Within DFT (r2SCAN), intermetallic CoNi3Al2 in P-3m1 is found to have a maximum on-site magnetic moment of 1.36 Bohr magnetons, a μ0M of 0.00 T, a Fermi-level spin polarization magnitude of 0.0 % and an energy advantage of parallel spin alignment over the best alternative arrangement of -20 meV per magnetic atom.

Within DFT (r2SCAN), cesium zinc aluminum telluride (CsZn2AlTe4) in Cmc21 is found to have a heat of formation of -0.70 eV per atom.